DFT results

formula  space group  theory  volume [Å³/atom]
tetragonal Rh4Zn3As  P4/mmm  r²SCAN  13.4
monoclinic Ca2Ag3Zn  Cm  r²SCAN  22.4
tetragonal CaPbSe2  P4/mmm  r2SCAN+rVV10  27.6
CaBiCr2O8  F222  r2SCAN+U  13.8
monoclinic NaSb2F7·H2O  P2_1/c  r²SCAN  13.1
orthorhombic YHfCo2Zn  Imm2  r²SCAN  16.8
monoclinic Ca3LaV4O12  Pm  r2SCAN+U  11.1
rhombohedral Hf3WFe8  R3m  r²SCAN  14.0
monoclinic CuCoS4  P2_1/c  r²SCAN  15.0
cubic Ca6Si2ON  Fm-3m  r²SCAN  21.2
orthorhombic La2Zn3Al  Imm2  r²SCAN  24.2
orthorhombic MgMn2V2O8  Amm2  r2SCAN+U  12.4
orthorhombic Rb6Au2S  Pnnm  r²SCAN  56.0
tetragonal SrMg2In2  P4/nmm  r²SCAN  28.1
tetragonal GdPd2Si2  I4/mmm  r²SCAN  17.2
tetragonal TlCu7S4  P4/n  r²SCAN  16.4